Computed values

We ran r2SCAN meta-GGA on NaTl3Br4 [Cmmm] and found that its volume is 34.8 Å³/atom.

We ran r2SCAN+SOC on SrCaY4Ag4Au2 [Imm2] and found that its volume is 24.4 Å³/atom.

When MoNbSeTe₃ [No. 156] is calculated with vdW-DF-C09, the volume is 24.3 Å³/atom.

We ran r2SCAN meta-GGA on CuP₂Si [No. 115] and found that its volume is 17.6 Å³/atom.